Task: estimate the HSE06@PBE result for trigonal ordered Hf₀.₅Zr₀.₅SnS₃Se (P3m1) (1 + 1 superlattice).
Answer: calculated bandgap 1.24 eV

Q: What does MS2 give for trigonal ordered ReS₀.₅Se₁.₂₅Te₀.₂₅ (P3m1)?
A: The density of states N(E) averaged over approximately EF ± 0.4 eV is 0.694 states/eV per atom.